crystal, case, theory, remark, result
"dried amorphous SiO2 surface with strained, exposed Si and a free OH density of 1.4 nm⁻²", "O atom (bonded to C and Si; accepting an H bond from O; one of 3 alike) of intact adsorbed (3-aminopropyl)triethoxysilane, 0.69 nm⁻² coverage", PBEsol ΔSCF on r2SCAN+rVV10 geometries, "not checked against measurements; one small patch, and a learned potential made the glass; the surface is metastable, as it has a lower form", core-level O 1s binding-energy shift (relative to O bonded to C and Si in gaseous APTES) 0.83 eV
amorphous Al2O3/amorphous InGaZnO4 heterostructure, O atom (bonded to 3 Al at 1.82 to 2.13 Å and 1 In at 2.13 Å; bonded to the added In; 4.0 Å into the amorphous Al2O3 from the interface) at In on Al's site (charge 0; 5.1 Å into the amorphous Al2O3 from the interface) in a stack, r2SCAN ΔSCF on HSE06 geometries, atoms' shifts narrowly missed their lab check; one small model of the interface, core-level O 1s binding-energy shift (relative to the same atom without the defect) 0.37 eV
amorphous In-Zn oxide (In:Zn = 1:1), "O atom (neighbours Zn at 2.04 Å (which has 4 O), Zn at 2.05 Å (4 O), Zn at 2.07 Å (4 O), In at 2.07 Å (4 O); 2.31 Å from the defect) at an O vacancy (charge +2; the missing O was bonded to 2 In and 2 Zn; nearest metals In at 2.1 Å, In at 2.2 Å, Zn at 2.4 Å, Zn at 2.7 Å and Zn at 3.3 Å)", HSE06 ΔSCF on r2SCAN geometries, "not checked against measurements; a learned potential made the glass; without the cell's charged background, about 0.2 eV higher per unit of positive charge", core-level O 1s binding-energy shift (relative to its element's mean in the defect-free film) 0.49 eV
amorphous In-Ga-Zn-O (In:Ga:Zn = 1:3:6), "O atom (neighbours Zn at 1.85 Å (which has 3 O), Zn at 2.03 Å (4 O), Zn at 2.07 Å (4 O), In at 2.18 Å (5 O)), defect-free quenched configuration #8", r2SCAN ΔSCF, not checked against measurements; a learned potential made the glass, core-level O 1s binding-energy shift (relative to its element's mean in the defect-free film) -0.01 eV
amorphous In-Ga-Zn-O (In:Ga:Zn = 10:1:1), "O atom (neighbours In at 2.04 Å (which has 5 O), In at 2.11 Å (5 O), In at 2.14 Å (5 O); 2.62 Å from the defect) at an O vacancy (charge +2; the missing O was bonded to 4 In; nearest metals In at 2.1 Å, In at 2.4 Å, In at 2.4 Å, In at 2.7 Å and In at 3.6 Å)", HSE06 ΔSCF on r2SCAN geometries, "not checked against measurements; a learned potential made the glass; without the cell's charged background, about 0.2 eV higher per unit of positive charge", core-level O 1s binding-energy shift (relative to its element's mean in the defect-free film) -0.22 eV
amorphous HfO2 on amorphous SiO2, "O atom (bonded to 1 O at 1.45 Å, 1 Si at 1.75 Å and 1 Hf at 2.33 Å; bonded to the added O; 1.7 Å into the amorphous SiO2 from the interface) at interstitial O (charge 0; 2.2 Å into the amorphous SiO2 from the interface) in a stack", HSE06 ΔSCF, atoms' shifts narrowly missed their lab check; one small model of the interface; includes this model's interface dipole, core-level O 1s binding-energy shift (relative to the mean line inside the amorphous HfO2 without the defect) 3.74 eV
hydroxylated (001) face of anatase-phase TiO2 bearing 4.7 terminal OH groups per square nanometer, "O atom (in CH3O3S; bonded to S, and to Ti of the surface; one of 2 alike) of reacted MeSO3H (split into CH3O3S (on Ti) and H (on O)), 0.78 nm⁻² coverage", r2SCAN ΔSCF on r2SCAN+rVV10 geometries, not checked against measurements; the real surface's full reconstruction is left out; other products may be lower, core-level O 1s binding-energy shift (relative to O bonded to S in gaseous MeSO3H) -0.74 eV; initial-state part of the O 1s shift (relative to O bonded to S in gaseous MeSO3H) 1.04 eV; final-state (screening) part of the O 1s shift (relative to O bonded to S in gaseous MeSO3H) -1.78 eV
amorphous ZrO2/amorphous Al2O3 heterostructure, O atom (bonded to 4 Al at 1.75 to 2.22 Å; 3.0 Å from the defect's centre; 2.2 Å into the amorphous Al2O3 from the interface) at an O vacancy (charge +2; 3.0 Å into the amorphous Al2O3 from the interface) in a stack, HSE06 ΔSCF, atoms' shifts narrowly missed their lab check; one small model of the interface; includes a wider rearrangement of the stack, core-level O 1s binding-energy shift (relative to the same atom without the defect) 0.89 eV
cubic calcium fluoride, "O_F-Y_Ca, charge 0, atom: O with 1 Y at 2.09 Å and 3 Ca at 2.30 Å, part of the defect", HSE06 ΔSCF on r2SCAN geometries, such values missed their lab check, core-level O 1s binding-energy shift (relative to O on F's site at charge -1) 1.35 eV
amorphous Al2O3 on bixbyite In2O3(001), O atom (bonded to 1 H at 0.98 Å and 2 Al at 1.84 to 1.90 Å; bonded to the added H; 1.7 Å into the amorphous Al2O3 from the interface) at W on In's site with added H (charge +3; spin moment 1 μB; at the interface) in a stack, PBEsol ΔSCF on HSE06 geometries, atoms' shifts narrowly missed their lab check; one small model of the interface; the mean of any spin-split line; includes a wider rearrangement of the stack; includes this model's interface dipole, core-level O 1s binding-energy shift (relative to the mean line inside the bixbyite In2O3 without the defect) 3.29 eV
hydroxyl-covered wurtzite-type ZnO(0001) bearing 5.6 bridge-bonded OH groups per square nanometer, "O atom (in C2H7O3Sn; bonded to C and Sn, and to Zn of the surface) of the adsorbed product of the step O-Sn(OMe)3* + H2O → O-Sn(OH)(OMe)2* + MeOH (earlier: Sn(OMe)4 monomer binds at O-H and loses OMe as MeOH), 0.92 nm⁻² coverage", HSE06 ΔSCF on r2SCAN+rVV10 geometries, not checked against measurements; the slab has an unscreened polarization field; the product may have lower forms, core-level O 1s binding-energy shift (relative to O bonded to C and Sn in gaseous Sn(OMe)4) -2.52 eV
TiN(001)/amorphous SiO2/TiN(001) with an excess of 1.7 O atoms nm⁻², O atom (bonded to 2 Si at 1.57 to 1.59 Å with an angle of 154°; 2.5 Å from the defect's centre; 3.4 Å into the amorphous SiO2 from the electrode's outer plane) at interstitial O (1.8 Å into the amorphous SiO2 from the electrode's outer plane) in a stack, LAK ΔSCF on r2SCAN geometries, atoms' shifts narrowly missed their lab check; one small model of the interface, core-level O 1s binding-energy shift (relative to the same atom without the defect) -0.03 eV
amorphous Ga2O3 (a-Ga2O3), "O atom (neighbours Ga at 1.81 Å (which has 4 O), Ga at 1.92 Å (5 O), Ga at 2.09 Å (4 O); 2.53 Å from the defect) at an O vacancy with one H 3.0 Å away (charge -1; as H on metal; the missing O was bonded to 3 Ga; the metals nearest to the vacant site are Ga at 1.0 Å, Ga at 1.8 Å, Ga at 2.5 Å, Ga at 3.0 Å and Ga at 3.2 Å)", r2SCAN ΔSCF, "not checked against measurements; a learned potential made the glass; metals trap two of the electrons; includes a lasting rearrangement of the glass; without the cell's charged background, about 0.2 eV higher per unit of positive charge", core-level O 1s binding-energy shift (relative to its element's mean in the defect-free film) -1.15 eV
amorphous HfO2 on amorphous InGa3Zn2O8, "O atom (bonded to 1 H at 0.96 Å, 1 Ga at 1.86 Å and 1 Zn at 2.02 Å; bonded to the added H; 0.4 Å into the amorphous InGa3Zn2O8 from the interface) at Si on Ga's site with added H (charge +2; 1.8 Å into the amorphous InGa3Zn2O8 from the interface) in a stack", r2SCAN ΔSCF on HSE06 geometries, atoms' shifts narrowly missed their lab check; one small model of the interface; includes a wider rearrangement of the stack, core-level O 1s binding-energy shift (relative to the same atom without the defect) 2.78 eV
amorphous In-Ga-Zn oxide (In:Ga:Zn = 2:3:1), "O atom (neighbours Ga at 2.02 Å (which has 5 O), In at 2.11 Å (4 O), In at 2.14 Å (5 O); 2.54 Å from the defect) at an O vacancy (charge 0; the missing O was bonded to 2 In and 2 Ga; nearest metals Ga at 1.6 Å, In at 2.0 Å, In at 2.2 Å, Ga at 2.2 Å and Zn at 3.5 Å)", r2SCAN ΔSCF, not checked against measurements; a learned potential made the glass, core-level O 1s binding-energy shift (relative to its element's mean in the defect-free film) -0.28 eV
amorphous In-Ga-Zn-O (In:Ga:Zn = 4:2:3), hydroxyl's O at interstitial H (charge +1), HSE06 ΔSCF on r2SCAN geometries, "a learned potential made the glass; without the cell's charged background, about 0.2 eV higher per unit of positive charge; some sites aren't minima in HSE06; some sites include a lasting rearrangement of the glass", "core-level O 1s binding-energy shift (relative to its element's mean in the defect-free film, mean over 24 sites) 1.41 eV; core-level O 1s binding-energy shift (relative to its element's mean in the defect-free film, lowest of 24 sites) 0.62 eV; core-level O 1s binding-energy shift (relative to its element's mean in the defect-free film, highest of 24 sites) 1.98 eV; core-level O 1s binding-energy shift (relative to its element's mean in the defect-free film, mean over the 4 sites where it's bonded to 3 In) 1.61 eV"